First-principles data

clean W(110), surface W atom (bonded to 10 W, and to 2 C of the adsorbate; 0.1 Å above the adsorbate-free surface's top heavy atom; one of 3 alike) beside intact adsorbed thiophene, at a coverage of 0.88/nm² by r²SCAN ΔSCF on r²SCAN+rVV10 geometries (remark: its lab check passed, but had no case like this; at best metastable, as a reacted form is lower) -> core-level W 4f7/2 binding energy (from the Fermi level, calibrated to one measured line) 31.23 eV, core-level W 4f7/2 binding-energy shift (relative to the substrate's own line) -0.16 eV, initial-state part of the W 4f7/2 shift (relative to the substrate's own line) -0.02 eV, final-state (screening) part of the W 4f7/2 shift (relative to the substrate's own line) -0.14 eV